Simulation summary

compound & symmetry & system & method & r2SCAN rms vibrational amplitude of K per Cartesian direction at 298 K [Å] \\
\hline
KI3 & Pnma & element: K & r2SCAN, harmonic & 0.271 \\